r2SCAN+rVV10 predicts that orthorhombic Cu3Ge(100)/cubic Au(111) has a work of separation of 2.18 J/m², a shortest distance across of 2.56 Å and a contact potential of -0.358 eV.

r2SCAN+rVV10 predicts that rhombohedral InSe(0001)/cubic CaS(100) has a work of separation of 0.270 J/m², a shortest distance across of 3.44 Å and an interface dipole of 0.175 eV.